W2Se3S (P63/mmc); DFT-r2SCAN; magnetic moment per atom: 0.00 Bohr magnetons per atom
VLi₂F₆ (110) surface (P4₂/mnm, tetragonal); HSE06, as a correction to r2SCAN+rVV10; IP_HSE06: 9.22 eV; hybrid-functional (HSE06) electron affinity at the most stable facet: 5.78 eV